r2SCANh predicts that GaScN$_2$ (space group R$\bar{3}$m) has a theoretical band gap of 2.59 eV.

r²SCAN predicts that B2 CoAl (space group Pm-3m) (remark: without LO-TO splitting) has a highest zone-center phonon of 351 cm⁻¹.